Calculated properties

An aluminum-on-indium substitution (Al(In)) (site 3 of 8) in As5In8P3 in P3m1 (substitution level 1/24) was studied in HSEsol, where its calculated largest Eg near the Fermi energy equals 0.689 eV and its calculated occupied-unoccupied gap equals 0.689 eV. A nitrogen-on-oxygen substitution (N(O)) (next to 2 Ta) in Ba2O6RuTa in P4/mmm (substitution level 1/24) was studied in PBEsol, where its electronic density of states near the Fermi level (within about 0.4 eV) equals 0.326 states/eV per atom, its net μ_spin per cell equals 0.000 μB and its maximum site-projected spin moment equals 0.000 μB. Within r2SCAN+D4, AgCu8In3 in Cm is found to have an electronic density of states near the Fermi level (within about 0.4 eV) of 0.355 states/eV per atom. Cl substituting for Se in Cu2HgSnS2Se2 in Fmm2 (12.5% Cl) was studied in HSE06, where its calculated largest Eg near the Fermi energy equals 0.317 eV, its calculated occupied-unoccupied gap equals 0.317 eV, its net μ_spin per cell equals 0.999 μB and its maximum site-projected spin moment equals 0.211 μB. Within HSE06, a barium-on-rubidium substitution (Ba(Rb)) in F4Rb2V in I4/mmm (substitution level 1/8) is found to have a calculated largest Eg near the Fermi energy of 2.850 eV and a calculated occupied-unoccupied gap of 0.000 eV. Within SG4, an iridium-on-tantalum substitution (Ir(Ta)) in tantalum disilicide (TaSi2) in P3212 (substitution level 1/9) is found to have an electronic density of states near the Fermi level (within about 0.4 eV) of 0.279 states/eV per atom. Within HISS, a sodium-on-indium substitution (Na(In)) in beta-W-type InNb3 (substitution level 1/8) is found to have an electronic density of states near the Fermi level (within about 0.4 eV) of 0.798 states/eV per atom. A neutral Li interstitial in LaGaOSe2 in Pca21 (40-atom cell, from the pure elements) was studied in PBEsol, where its ΔEf equals -0.5 eV. Within PBEsol, GePd5PtSi2 (010) in Amm2 (film 16.7 angstroms in thickness) is found to have a calculated bandgap energy of 0.0 eV. Within r2SCAN, a lanthanum-on-yttrium substitution (La(Y)) in Ga2YZn in P4/mmm (substitution level 1/8) is found to have an average nearest-neighbor distance at the 12-coordinate dopant site of 3.068 angstrom and a volume change per atom of 2.401 %. Within r2SCAN+D4, a carbon-on-nitrogen substitution (C(N)) (site 3 of 3) in B2CaH13N3 in P21/c (substitution level 1/12) is found to have a net μ_spin per cell of 1 μB and a maximum site-projected spin moment of 0.458 μB. AuGa2Zr in P4/mmm was studied in r2SCAN+SOC, where its electronic density of states near the Fermi level (within about 0.4 eV) equals 0.363 states/eV per atom.